Calculated properties

Calculations on the point defect Sr_{Bi}⁰ (site 1 of 3) in Sr5Bi3O in Fmmm, orthorhombic (36-atom host supercell, chemical potentials taken from the elemental phases) with HSE06 (remark: doubtful: it includes the strain energy of another functional's geometry) yield a formation energy of 3.92 eV.
Calculations on the point defect V_{Au}⁰ in K3AuSn4 in Pmmn, orthorhombic (32-atom host supercell, chemical potentials taken from the elemental phases) with r2SCAN+rVV10 yield a formation energy of 1.27 eV.
Calculations on the point defect Pt_{S}⁰ (site 1 of 4) in a sheet of SnPt3S8 (36-atom host supercell, chemical potentials taken from the elemental phases) with r2SCAN yield a formation energy of 2.08 eV.
With PBEsol, we obtain for the point defect V_{Y}⁰ in YCoGe in P4/nmm, tetragonal (24-atom host supercell, chemical potentials taken from the elemental phases) a formation energy of 3.29 eV.
Calculations on a neutral O interstitial in Ga6NP5 in C222 (24-atom cell, from the pure elements) with LDA (remark: doubtful: it includes the strain energy of another functional's geometry) yield a formation energy of -1.96 eV.
With SevenNet-l3i5 (machine-learned potential), we obtain for a neutral O vacancy in K2Sc2As2O in I4/mmm (35-atom cell, from the pure elements) a formation energy of 5.33 eV.
With r2SCAN+SOC, we obtain for the point defect V_{In}⁰ in Sc6ZnIn in P4/mmm, tetragonal (32-atom host supercell, chemical potentials taken from the elemental phases) (remark: doubtful: it includes the strain energy of another functional's geometry) a formation energy of 4.09 eV.
Calculations on the point defect V_{Se}⁰ (next to 2 Ti and 1 Zr) in Zr2TiSn2Se10 in C2/m, monoclinic (30-atom host supercell, chemical potentials taken from the elemental phases) with HSE06+D3(BJ) (remark: doubtful: it includes the strain energy of another functional's geometry) yield a formation energy of 2.99 eV.
With r2SCAN-L, we obtain for a neutral Ta vacancy (site 1 of 3) in Ta3NbTi2C6 in P3m1 (48-atom cell, from the pure elements) (remark: doubtful: it includes the strain energy of another functional's geometry) a formation energy of 3.80 eV.
With LAK, we obtain for the point defect V_{Ta}⁰ in Ti2TaGe2 in P4/mbm, tetragonal (30-atom host supercell, chemical potentials taken from the elemental phases) (remark: doubtful: it includes the strain energy of another functional's geometry) a formation energy of 2.88 eV.
With HSE06, we obtain for the point defect Ti_{Hf}⁰ in HfTiMo2N2 in Pm, monoclinic (24-atom host supercell, chemical potentials taken from the elemental phases) (remark: doubtful: it includes the strain energy of another functional's geometry) a formation energy of -0.26 eV.
With r2SCAN, we obtain for the point defect O_{i}⁰ in ordered Mg0.125Zn0.875O in C2/m, monoclinic (48-atom host supercell, chemical potentials taken from the elemental phases) a formation energy of 1.94 eV.